tetragonal Cu<sub>5</sub>Ga<sub>2</sub>Ni<sub>3</sub>Zn<sub>5</sub> (P4mm, No. 99) | r2SCAN meta-GGA (remark: the magnetic order is undecided) | net spin moment 0.01 Bohr magnetons per atom
Hf4GeN3 (P63/mmc) | r2SCAN+rVV10 | net spin moment 0.00 Bohr magnetons per atom
orthorhombic P<sub>2</sub>Si<sub>2</sub>V<sub>5</sub> (Cmce, No. 64) | DFT (PBEsol) | net spin moment 0.00 Bohr magnetons per atom
tetragonal Al<sub>3</sub>LaZn (I4mm, No. 107) | r2SCAN meta-GGA | net spin moment 0.00 Bohr magnetons per atom
CuSbSe (Pnma) | r2SCAN+rVV10 | net spin moment 0.00 Bohr magnetons per atom
trigonal BiCuTe<sub>2</sub> (P-3m1, No. 164) | HSE06 hybrid DFT | net spin moment 0.00 Bohr magnetons per atom
LuInSe2 (R-3m) | r2SCAN meta-GGA | net spin moment 0.00 Bohr magnetons per atom
orthorhombic CrF<sub>6</sub>Ga (Imma, No. 74) | r2SCAN+U | net spin moment 0.00 Bohr magnetons per atom
tetragonal zinc indium selenide (ZnIn<sub>2</sub>Se<sub>4</sub>) (I-4, No. 82) | r2SCAN+rVV10 | net spin moment 0.00 Bohr magnetons per atom
monoclinic O<sub>6</sub>TaTiV (Pc, No. 7) | r2SCAN+U (remark: the magnetic order is undecided) | net spin moment 0.22 Bohr magnetons per atom
orthorhombic Al<sub>2</sub>CoGa (Cmcm, No. 63) | r2SCAN meta-GGA | net spin moment 0.00 Bohr magnetons per atom
Ba5In2Se8 (Fmm2) | r2SCAN meta-GGA | net spin moment 0.00 Bohr magnetons per atom